Simulation summary

Within r2SCAN, the Σ3 (112)[1-10] symmetric tilt CSL boundary in CsCl-type RhAl with Rh substituted by Al (substituting on the most compressed Rh site, one antisite atom per 0.87 nm²) (remark: not checked against measurements) is found to have a solute segregation energy, referenced to a substitutional site in bulk RhAl (negative values favour segregation) of -0.21 eV. sulfur substituted for rhodium at the coincidence interface of RhAl(110) and oxygen-terminated alpha-quartz SiO2(0001) (one solute per 1.25 nm² of interface, lattice-matched at 10:6 surface cells with a 0° twist, mismatch strain of 0.9% and -1.1% taken up by SiO2) was studied in r2SCAN (remark: not checked against measurements; an idealized interface, with no sites tried inside the SiO2; the partner has distorted), where its segregation energy at the most stable site, relative to a substitutional site in bulk RhAl (negative = favorable segregation) equals -6.01 eV.